[DFT (r2SCAN)] hcp elemental rhodium (0001) surface (No. 194), 10.8 Å film (remark: doubtful: it includes the strain energy of another functional's geometry): surface energy σ = 2.06 J/m²